Relaxed structures from a DFT study of Ga on P's site at the B core of the 30° Shockley partial in BP (F-43m)

They can include metastable forms and reference structures, such as a clean host or a free molecule. Learned potentials proposed many of the starting structures, and made any amorphous part.

The defect in the dipole's cell (B288GaP287, charge +2), relaxed in r2SCAN:
576
Lattice="17.1489 -15.7539 0.7958 16.2748 15.7539 -0.6512 0 0 12.8304" pbc="T T T"
B 10.002 5.543 -0.208
P 10.005 7.532 -0.238
B 11.876 8.182 -0.152
B 22.994 8.189 -0.206
P 13.768 4.907 -0.1
P 19.333 4.913 -0.086
B 15.622 5.561 -0.081
B 21.17 5.575 -0.133
P 15.605 7.525 -0.096
P 21.154 7.529 -0.143
B 17.458 8.177 -0.095
P 17.465 10.141 -0.075
P 11.894 10.159 -0.134
B 13.766 10.804 -0.079
B 19.314 10.792 -0.094
P 17.542 2.29 -0.01
B 13.816 2.943 -0.044
B 19.374 2.953 -0.038
P 13.814 12.772 -0.018
P 19.339 12.755 -0.042
B 15.685 13.43 0.003
P 10.334 -0.367 0.147
P 15.794 -0.333 0.091
P 21.329 -0.325 0.107
B 12.127 0.313 0.079
B 17.624 0.326 0.075
B 23.107 0.349 0.122
B 10.367 -2.344 0.242
B 21.467 -2.29 0.247
P 23.422 -5.562 0.384
B 8.578 -5.026 0.373
P 8.579 -3.114 0.37
P 6.719 -5.627 0.461
B 25.299 -4.911 0.494
P 25.314 -2.922 0.467
B 4.902 -2.347 0.566
B 27.213 -2.276 0.735
P 4.954 -0.352 0.699
B 3.171 0.333 0.78
P 32.956 -0.336 0.913
B 31.133 0.335 0.955
P 3.359 2.31 0.955
B 5.26 2.95 1.032
P 27.35 -0.299 1.076
P 5.302 4.92 1.106
B 27.592 3.019 1.212
P 27.618 4.963 1.246
B 7.185 5.545 1.264
B 9.071 8.193 1.341
P 9.142 2.239 1.434
P 25.763 2.383 1.392
P 10.96 4.898 1.43
B 23.933 5.602 1.359
P 23.923 7.547 1.368
B 11 2.926 1.495
B 22.13 2.965 1.502
P 16.557 4.907 1.532
P 22.103 4.927 1.454
B 12.823 5.558 1.486
B 18.402 5.563 1.518
P 12.812 7.529 1.467
P 18.384 7.523 1.504
B 14.675 8.18 1.504
B 20.229 8.176 1.473
P 14.688 10.149 1.525
P 20.229 10.132 1.49
B 16.548 10.801 1.539
P 7.671 -0.541 1.596
P 14.761 2.287 1.585
P 20.308 2.296 1.568
B 16.603 2.944 1.582
P 16.588 12.767 1.596
B 18.444 13.426 1.587
P 14.959 -13.435 1.743
B 16.817 -12.772 1.738
P 13.026 -0.343 1.716
P 18.554 -0.332 1.696
P 24.057 -0.289 1.694
B 9.383 0.29 1.718
B 14.856 0.323 1.688
B 20.365 0.33 1.683
P 16.864 -10.808 1.802
B 18.726 -10.156 1.824
B 13.184 -10.142 1.845
B 15.035 -7.532 1.843
P 15.021 -5.571 1.835
B 16.865 -4.916 1.829
P 11.289 -2.979 1.848
P 16.821 -2.953 1.785
B 13.114 -2.307 1.792
B 18.663 -2.297 1.79
P 13.19 -8.186 1.867
P 18.743 -8.188 1.852
B 20.606 -7.54 1.897
P 20.6 -5.569 1.884
B 11.321 -4.94 1.884
P 22.429 -2.939 1.89
P 24.353 -8.219 2.042
B 9.498 -7.566 1.959
P 9.49 -5.622 1.969
B 22.46 -4.912 1.951
B 7.648 -2.437 1.961
B 24.279 -2.251 1.957
B 25.747 0.528 1.981
P 26.24 -5.576 2.122
B 5.797 -4.981 2.087
P 5.808 -3.036 2.121
B 28.118 -4.933 2.258
P 28.16 -2.958 2.324
B 6.023 0.295 2.275
B 30.056 -2.318 2.39
P 2.262 -0.341 2.365
B 0.443 0.333 2.407
P 30.238 -0.337 2.545
B 28.455 0.335 2.619
P 6.211 2.259 2.629
P 28.51 2.33 2.761
B 8.128 2.864 2.946
P 8.13 4.866 2.911
B 26.699 5.616 2.87
B 24.837 3.112 2.957
P 24.841 5.015 2.957
B 10.004 5.541 3.002
P 10.006 7.529 2.973
B 23 8.183 2.999
P 11.959 2.275 3.146
P 23.055 2.332 3.102
P 13.766 4.905 3.109
P 19.336 4.912 3.12
B 15.62 5.56 3.127
B 21.174 5.572 3.072
P 15.605 7.526 3.111
P 21.156 7.529 3.062
B 11.876 8.183 3.058
B 17.459 8.179 3.112
P 17.467 10.144 3.132
P 11.893 10.161 3.077
B 13.765 10.805 3.132
B 19.32 10.797 3.112
B 23.082 0.349 3.245
P 17.544 2.289 3.198
B 13.811 2.939 3.166
B 19.377 2.95 3.171
P 13.811 12.774 3.195
P 19.355 12.761 3.162
B 15.68 13.431 3.216
P 17.722 -13.437 3.332
P 15.8 -0.333 3.301
P 21.297 -0.321 3.3
B 12.069 0.313 3.31
B 17.625 0.326 3.288
B 14.069 -12.762 3.372
B 19.595 -12.776 3.36
P 14.101 -10.8 3.43
P 19.648 -10.81 3.429
B 15.949 -10.148 3.416
P 15.961 -8.184 3.443
P 17.801 -5.568 3.443
B 14.092 -4.92 3.439
P 14.051 -2.959 3.399
P 19.61 -2.952 3.418
B 15.884 -2.297 3.378
B 21.455 -2.285 3.448
P 10.233 -0.374 3.378
B 21.522 -10.168 3.493
P 10.428 -8.199 3.539
P 21.544 -8.192 3.517
B 12.267 -7.536 3.482
B 17.814 -7.533 3.451
P 12.254 -5.582 3.477
B 19.654 -4.916 3.469
B 10.353 -2.33 3.455
B 23.415 -7.544 3.612
P 23.422 -5.555 3.584
B 8.554 -4.961 3.585
P 8.539 -3 3.586
P 25.308 -2.881 3.628
P 6.716 -5.621 3.668
B 25.296 -4.88 3.672
B 4.935 -2.349 3.771
B 27.236 -2.27 3.917
P 5.073 -0.371 3.882
B 25.797 0.53 3.87
B 3.241 0.324 3.96
P 32.943 -0.336 4.143
P 27.479 -0.299 4.174
B 31.124 0.336 4.188
P 3.372 2.304 4.154
B 5.267 2.942 4.229
P 5.307 4.917 4.308
B 27.615 3.032 4.387
P 27.626 4.972 4.444
P 25.793 2.394 4.455
B 7.187 5.547 4.468
B 9.068 8.208 4.543
P 10.955 4.892 4.64
B 23.932 5.618 4.588
P 23.923 7.557 4.591
P 9.116 2.229 4.651
B 10.988 2.917 4.706
B 22.133 2.976 4.709
P 16.558 4.908 4.739
P 22.102 4.936 4.668
B 12.82 5.554 4.694
B 18.402 5.563 4.725
P 12.812 7.526 4.675
P 18.383 7.523 4.711
B 14.675 8.178 4.712
B 20.227 8.177 4.678
P 14.69 10.146 4.732
P 20.226 10.13 4.698
B 16.55 10.8 4.746
P 24.185 -0.27 4.762
P 14.764 2.287 4.791
P 20.313 2.299 4.779
B 16.605 2.945 4.79
P 16.593 12.766 4.8
B 18.45 13.425 4.79
P 13.043 -0.341 4.909
P 18.564 -0.329 4.91
B 14.866 0.324 4.888
B 20.383 0.334 4.89
P 14.962 -13.433 4.957
B 16.818 -12.769 4.951
P 16.866 -10.804 5.012
B 18.726 -10.152 5.033
B 13.19 -10.135 5.049
P 15.022 -5.568 5.045
B 16.867 -4.913 5.039
P 11.293 -2.979 5.049
P 16.823 -2.95 4.996
B 13.118 -2.305 4.996
B 18.665 -2.294 5
B 9.275 0.279 4.988
P 13.194 -8.181 5.075
P 18.746 -8.184 5.06
B 15.038 -7.528 5.051
B 20.609 -7.533 5.105
P 20.606 -5.561 5.091
B 11.324 -4.938 5.086
P 22.445 -2.921 5.086
B 24.309 -2.226 5.131
P 24.353 -8.214 5.246
B 9.499 -7.561 5.156
P 9.493 -5.62 5.157
B 22.47 -4.898 5.153
P 26.231 -5.552 5.32
B 5.792 -4.984 5.299
P 5.795 -3.043 5.347
B 7.622 -2.43 5.258
B 28.111 -4.921 5.466
P 28.148 -2.944 5.533
B 5.909 0.314 5.548
B 30.041 -2.309 5.601
P 2.291 -0.342 5.553
B 0.471 0.334 5.601
P 7.611 -0.537 5.664
P 30.169 -0.324 5.775
B 28.333 0.363 5.843
P 6.186 2.272 5.851
P 28.475 2.342 5.968
B 24.898 2.99 6.136
P 8.125 4.872 6.12
B 26.707 5.614 6.073
B 8.118 2.875 6.158
P 24.872 4.954 6.153
B 10.001 5.545 6.208
P 10.004 7.535 6.176
B 22.994 8.194 6.207
P 11.969 2.276 6.35
P 23.084 2.329 6.292
P 13.769 4.907 6.316
P 19.335 4.915 6.327
B 15.622 5.561 6.335
B 21.168 5.586 6.274
P 15.606 7.526 6.319
P 21.153 7.536 6.268
B 11.876 8.184 6.263
B 17.459 8.177 6.321
P 17.465 10.141 6.341
P 11.894 10.16 6.279
B 13.766 10.805 6.336
B 19.315 10.792 6.321
B 23.224 0.369 6.373
P 17.546 2.291 6.406
B 13.816 2.943 6.373
B 19.377 2.952 6.376
P 13.815 12.773 6.396
P 19.339 12.755 6.373
B 15.686 13.431 6.419
P 17.733 -13.436 6.536
P 15.8 -0.332 6.515
P 21.385 -0.313 6.476
B 12.126 0.313 6.497
B 17.634 0.327 6.5
B 14.055 -12.764 6.581
B 19.604 -12.777 6.563
P 14.097 -10.799 6.638
P 19.652 -10.81 6.634
B 15.949 -10.147 6.624
B 14.091 -4.917 6.648
P 14.05 -2.955 6.609
P 19.626 -2.942 6.623
B 15.887 -2.295 6.589
B 21.478 -2.276 6.647
P 10.333 -0.367 6.564
B 21.526 -10.168 6.699
P 10.425 -8.192 6.746
P 15.963 -8.182 6.65
P 21.546 -8.191 6.723
B 12.267 -7.534 6.69
B 17.817 -7.529 6.659
P 12.251 -5.578 6.686
P 17.808 -5.563 6.65
B 19.663 -4.909 6.676
B 10.367 -2.343 6.658
B 23.417 -7.539 6.818
P 23.422 -5.548 6.79
B 8.579 -5.025 6.788
P 8.579 -3.113 6.786
P 25.299 -2.858 6.839
P 6.719 -5.624 6.875
B 25.291 -4.864 6.88
B 4.903 -2.347 6.982
B 27.215 -2.254 7.135
P 4.954 -0.352 7.115
B 3.171 0.334 7.197
P 32.962 -0.336 7.334
B 31.142 0.337 7.375
P 3.36 2.311 7.371
B 5.26 2.952 7.448
P 27.395 -0.28 7.452
P 5.302 4.922 7.521
B 27.608 3.038 7.616
P 27.627 4.977 7.657
B 7.185 5.55 7.678
B 9.067 8.208 7.749
P 9.142 2.24 7.849
P 25.774 2.433 7.764
P 10.96 4.899 7.844
B 23.935 5.622 7.77
P 23.925 7.56 7.784
B 11 2.927 7.91
B 22.136 3.006 7.885
P 16.559 4.907 7.947
P 22.103 4.952 7.859
B 12.822 5.559 7.901
B 18.403 5.563 7.933
P 12.812 7.53 7.882
P 18.385 7.523 7.92
B 14.674 8.18 7.919
B 20.23 8.176 7.888
P 14.687 10.149 7.94
P 20.229 10.131 7.906
P 7.671 -0.541 8.011
P 24.104 -0.242 8.023
P 14.763 2.287 8.001
P 20.326 2.308 7.98
B 16.605 2.944 7.998
B 16.548 10.801 7.955
P 16.588 12.767 8.012
B 18.444 13.426 8.004
P 13.027 -0.342 8.133
P 18.602 -0.325 8.113
B 9.381 0.291 8.133
B 14.858 0.324 8.106
B 20.447 0.346 8.081
P 14.967 -13.432 8.157
B 16.822 -12.77 8.154
P 16.868 -10.805 8.218
B 18.729 -10.152 8.239
B 16.874 -4.909 8.246
P 16.835 -2.945 8.203
B 13.115 -2.305 8.209
B 18.684 -2.288 8.208
B 13.191 -10.133 8.259
P 13.196 -8.178 8.282
P 18.748 -8.183 8.267
B 15.041 -7.525 8.258
B 20.611 -7.532 8.312
P 15.027 -5.565 8.251
P 20.609 -5.558 8.299
B 11.322 -4.936 8.3
P 11.29 -2.977 8.264
P 22.448 -2.917 8.298
B 25.798 0.574 8.263
B 9.501 -7.558 8.374
P 9.492 -5.617 8.384
B 22.472 -4.895 8.362
B 7.647 -2.437 8.377
B 24.294 -2.207 8.359
P 24.352 -8.211 8.454
P 26.234 -5.55 8.521
B 5.798 -4.981 8.503
P 5.808 -3.036 8.537
B 28.116 -4.927 8.667
P 28.156 -2.956 8.727
B 6.023 0.296 8.69
B 30.054 -2.316 8.803
P 2.263 -0.341 8.783
B 0.444 0.333 8.827
P 30.24 -0.34 8.966
B 28.45 0.335 9.025
P 6.21 2.259 9.044
P 28.509 2.33 9.168
B 24.846 3.143 9.346
P 8.13 4.869 9.325
B 26.705 5.626 9.282
B 8.128 2.866 9.361
P 24.847 5.037 9.368
B 10.002 5.545 9.414
P 10.004 7.536 9.383
B 23.001 8.184 9.418
B 23.168 0.494 9.529
P 23.054 2.401 9.484
P 13.766 4.906 9.524
P 19.339 4.913 9.535
B 15.621 5.56 9.542
B 21.177 5.574 9.487
P 15.606 7.526 9.526
P 21.157 7.53 9.48
B 11.874 8.186 9.472
B 17.459 8.178 9.528
P 17.468 10.143 9.547
P 11.89 10.163 9.49
B 13.763 10.805 9.547
B 19.32 10.795 9.528
P 11.959 2.275 9.561
P 17.552 2.291 9.611
B 13.811 2.94 9.581
B 19.385 2.952 9.583
P 13.806 12.773 9.61
P 19.355 12.76 9.578
B 15.677 13.43 9.632
P 17.723 -13.437 9.749
P 15.813 -0.331 9.713
P 21.392 -0.296 9.746
B 12.067 0.313 9.724
B 17.648 0.328 9.696
B 14.071 -12.762 9.785
B 19.596 -12.775 9.777
P 14.102 -10.799 9.844
P 19.649 -10.809 9.844
B 15.951 -10.146 9.832
P 14.055 -2.956 9.814
P 19.639 -2.934 9.838
B 15.891 -2.294 9.793
P 10.232 -0.373 9.792
B 21.523 -10.166 9.908
P 15.965 -8.181 9.858
P 21.545 -8.19 9.932
B 12.27 -7.532 9.897
B 17.819 -7.527 9.867
P 12.257 -5.578 9.892
P 17.811 -5.56 9.858
B 14.095 -4.917 9.854
B 19.669 -4.904 9.885
B 10.352 -2.33 9.87
B 21.505 -2.264 9.872
P 10.432 -8.192 9.954
B 23.416 -7.54 10.027
P 23.425 -5.548 9.998
B 8.554 -4.96 10.002
P 8.539 -2.999 10.002
B 25.84 0.582 10.045
P 6.717 -5.621 10.086
B 25.296 -4.877 10.087
P 25.317 -2.863 10.061
B 4.936 -2.35 10.187
B 27.237 -2.289 10.329
P 5.074 -0.371 10.297
B 3.243 0.323 10.376
P 27.444 -0.325 10.574
P 32.937 -0.337 10.561
B 31.112 0.334 10.608
P 3.372 2.304 10.57
B 5.268 2.942 10.644
P 5.307 4.917 10.723
P 25.762 2.374 10.84
B 27.609 3.015 10.795
P 27.617 4.964 10.857
B 7.187 5.546 10.883
B 23.935 5.61 11.008
P 23.924 7.552 11.01
B 9.067 8.205 10.958
P 9.116 2.23 11.065
B 10.988 2.918 11.119
B 22.135 2.972 11.128
P 10.955 4.894 11.053
P 22.104 4.933 11.089
B 12.82 5.555 11.108
B 18.403 5.562 11.139
P 12.811 7.527 11.089
P 18.384 7.522 11.127
B 14.674 8.178 11.126
B 20.228 8.174 11.096
P 14.689 10.146 11.147
P 20.226 10.128 11.115
P 14.765 2.288 11.205
P 20.314 2.303 11.197
B 16.607 2.945 11.202
P 16.559 4.908 11.153
B 16.55 10.799 11.161
P 16.592 12.766 11.216
B 18.449 13.425 11.205
P 13.044 -0.341 11.32
P 18.578 -0.328 11.32
Ga 24.182 -0.301 11.274
B 14.868 0.324 11.297
B 20.407 0.341 11.308
P 14.955 -13.435 11.373
B 16.814 -12.771 11.368
P 16.864 -10.806 11.427
B 18.726 -10.152 11.448
P 16.828 -2.949 11.409
B 13.118 -2.305 11.409
B 18.673 -2.291 11.414
B 9.275 0.279 11.403
B 13.187 -10.142 11.464
P 13.192 -8.184 11.489
P 18.746 -8.184 11.475
B 15.037 -7.53 11.466
B 20.611 -7.534 11.521
P 15.023 -5.568 11.459
P 20.608 -5.56 11.509
B 11.323 -4.939 11.501
B 16.869 -4.912 11.453
P 11.293 -2.979 11.464
P 22.473 -2.917 11.528
B 9.5 -7.563 11.572
P 9.493 -5.621 11.573
B 22.476 -4.906 11.576
P 24.352 -8.214 11.661
P 26.232 -5.554 11.738
B 5.792 -4.985 11.716
B 7.622 -2.43 11.674
B 24.387 -2.362 11.66
P 5.795 -3.043 11.763
B 28.111 -4.926 11.883
P 28.146 -2.95 11.954
B 30.035 -2.313 12.019
P 2.291 -0.342 11.967
B 0.47 0.333 12.015
B 5.91 0.314 11.963
P 7.611 -0.537 12.079
P 30.138 -0.327 12.189
B 28.271 0.355 12.268
P 6.186 2.272 12.266
P 28.451 2.33 12.388
P 8.126 4.871 12.535
B 26.701 5.598 12.491
B 8.118 2.874 12.573
B 24.888 2.935 12.575
P 24.869 4.923 12.572
P 23.067 2.291 12.717
P 11.969 2.276 12.764
P 17.73 -13.438 12.952
B 14.04 -12.773 12.996
B 19.602 -12.779 12.978
P 19.65 -10.813 13.049
B 15.943 -10.153 13.039
P 14.047 -2.957 13.021
P 19.617 -2.951 13.039
B 15.883 -2.297 13
P 14.09 -10.806 13.054
B 21.524 -10.172 13.114
P 15.959 -8.187 13.065
P 21.544 -8.196 13.139
B 12.263 -7.541 13.105
B 17.813 -7.534 13.074
P 12.249 -5.583 13.1
P 17.803 -5.569 13.065
B 14.088 -4.92 13.062
B 19.657 -4.917 13.092
P 10.421 -8.202 13.161
B 23.414 -7.55 13.236
